reaction RuCl2* + H* → RuCl* + HCl* on the Ru(0001) surface; RPBE//rev-vdW-DF2 (remark: this method puts whole depositions too far uphill); reaction energy (each species adsorbed separately) 1.30 eV
gas-phase dissociative ionization e⁻ + Rh(allyl)(CO) → Rh(CO)⁺ + allyl + 2 e⁻; r²SCAN-D4//ωB97X-D3(BJ) (remark: not checked against measurements); thermochemical threshold energy at 0 K 10.86 eV
amorphous HfO2 with 6.7 OH per nm², H2O adsorbed on a full inhibitor layer of (dimethylamino)trimethylsilane (bound by SiMe3(NMe2) + H* → SiC3H9* + C2H7N; 2.5 per nm²), 1.19 nm² cell; ωB97M-V//r²SCAN+rVV10 (remark: r2SCAN+rVV10 missed its lab check on layers' densities and losses; one patch of a glass that a learned potential made); molecular adsorption energy (negative if bound) -1.02 eV
α-cristobalite SiO2(101) with 4.9 Si-H per nm², reaction Si-H* + SiMe3(NMe2) → Si-NMe2* + SiHMe3 (SiMe3(NMe2) = (dimethylamino)trimethylsilane), 1.63 nm² cell; r²SCAN+rVV10 (remark: this method missed its lab check on barriers); activation barrier (from the adsorbed state) 1.41 eV; transition-state energy (relative to the separated reactants) 0.98 eV
periodic stack of TiO2 and SiO2 (101) layers sharing one rutile lattice, 1 and 1 cation planes in turn, stress-free, space group P21, the ideal rutile cell's axes; DFT-LDA (remark: not checked against measurements); lattice constant a 4.292 Å; lattice constant b 4.349 Å; lattice constant c 2.846 Å; volume per formula unit 26.56 Å³; largest deviation of a cell angle from 90° 0.8 degrees
the reaction SiH2F2* → SiHF2* + H* on Si-terminated CoSi2(111); r²SCAN+rVV10//rev-vdW-DF2 (remark: the same calculation in rev-vdW-DF2 missed its lab check; the saddle is mainly another motion than the bond's breaking); activation barrier from the adsorbed reactant 0.27 eV; energy of the transition state relative to the gas-phase reactant 0.03 eV
bixbyite In2O3 (space group Ia-3, no. 206), diffusion of interstitial germanium, path: the lowest for long-range travel, charge +4; HSE06 hybrid DFT (remark: depends on the cell's size; a rival form or path lies close; not checked against measurements); migration volume (positive if pressure raises the barrier) -3.8 Å³; slope of the migration barrier with tensile biaxial strain in the (001) plane (minimum over orientations) -173 meV/%; slope of the migration barrier with tensile biaxial strain in the (001) plane (maximum over orientations) 188 meV/%; slope of the migration barrier with tensile strain under uniaxial stress along [110] (minimum over orientations) -95 meV/%; slope of the migration barrier with tensile strain under uniaxial stress along [110] (maximum over orientations) 203 meV/%
clean W(110), reaction [C3H8N]* + HfCl4 → Cl* + [C3H8N]HfCl3* at a full inhibitor layer of trimethylamine (bound by NMe3 → C3H8N* + ½ H2; 3.4 per nm²), 1.48 nm² cell; optB88-vdW//r²SCAN+rVV10 (remark: not checked against measurements; a product has no bond to the surface, and might desorb); reaction energy (from the separated reactants to the adsorbed products) -0.84 eV
Mg at an Ta site in a-TaN, mean over sites; r2SCAN meta-GGA (remark: not checked against measurements; a learned potential made the glass; some hops end in hardly any well; sites were chosen for an easy hop of the host's atom); barrier to hop into a neighbouring Ta vacancy 0.30 eV
elementary step SiF2* → SiF* + F* on the Ru/Si-terminated (110) surface of RuSi in the CsCl structure type; rev-vdW-DF2 (remark: this method missed its lab check; no saddle, and the path may rise further); energy of the proposed path's top above the adsorbed reactant 0.85 eV; energy of the proposed path's top relative to the gas-phase reactant -1.48 eV
GaN (wurtzite), Zn content 33.3% and Ta content 16.7% of cation sites, stress-free, one quasi-random Ga24Zn16Ta8N48 cell; GGA-PBEsol (remark: not checked against measurements); electromechanical coupling kt² 5.8 %
intermediate in the aqueous cleavage of the Si-Si bond of SiH2(SiH3)-SiH3 (a cluster model of silicon) by HF2⁻ with NH4⁺, 3 further explicit waters, etchant at 1 mol/L, its parts already together, associative path; at this point: adduct; ωB97M-V/SMD//B3LYP-D4; Si-Si Wiberg bond order (bond to the leaving group) 0.97; intrinsic atomic orbital charge on the central Si 0.48 e; intrinsic atomic orbital charge on the leaving Si 0.33 e; Si-F Wiberg bond order (new bond) 0.25
dissociation of Re(O)H into ReO and H in the gas phase; CCSD(T)//ωB97X-D3(BJ) (remark: not checked against measurements; some of this molecule's thresholds have a large triples correction; a ground state's spin is unsure; lacks the spin-orbit correction); bond dissociation energy at 0 K 3.05 eV
reaction Al(CH3)3* → Al(CH3)2* + CH3* on Al/Ni-terminated NiAl(110) precovered with 2.4 acac per nm², 1.64 nm² cell, acac: acetylacetonate; RPBE//rev-vdW-DF2 (remark: the reactant is unbound in this method, so this means little); activation barrier from the adsorbed reactant 0.25 eV
Si–Si bond-breaking reaction in H2O solution between the OH⁻ anion and a corner SiF-Si unit of the H-saturated Si10 cage representing a silicon (111) facet, 3 further explicit waters, etchant at 1 mol/L, associative path; ωB97M-V/SMD//B3LYP-D4 (remark: this method missed its lab check); Gibbs energy barrier at 25 °C (largest rise from the reactants or any minimum reached first) 49.0 kJ/mol; log10 of the Eyring rate per bond in s⁻¹ (25 °C, 1 mol/L of etchant) 4.2; log10 of the second-order Eyring rate constant per bond in L mol⁻¹ s⁻¹ (25 °C, dilute limit) 4.2
an adatom of Na on free-standing monolayer 2H-WSe2; dielectric-dependent range-separated hybrid r²SCAN (remark: depends on the cell's size; such values missed their lab check); transition level above valence band (+1/0) 1.85 eV; transition level below conduction band (+1/0) 0.73 eV; transition level relative to the vacuum level (+1/0) -3.92 eV